Calculated properties

compound & space group & case & measured & method & result \\
\hline
WGeSi & P4/mmm, #123 & Al(Ge) defect, 1 out of 8 & - & DFT (PBEsol) & substitution energy -0.44 eV \\
SnPtS4 & P2/m, #10 & - & - & GLLB-SC & calculated band gap 1.12 eV \\
MgCd2SeTe2 & P3m1, #156 & (11-20) surface plane, 6.7 Å slab & - & HSE06@PBE & calculated band gap 2.51 eV \\
ordered In0.5Al0.5N & P3m1, #156 & (11-20) surface plane, 9.9 Å slab & In0.5Al0.5N (alloy, wurtzite, P63mc): optical gap = 2.56 eV (film, sputtered on sapphire, degenerate n-type 10^20-10^21 cm-3, Burstein-Moss shifted) & PBE+rVV10L & calculated smallest direct gap 1.022 eV \\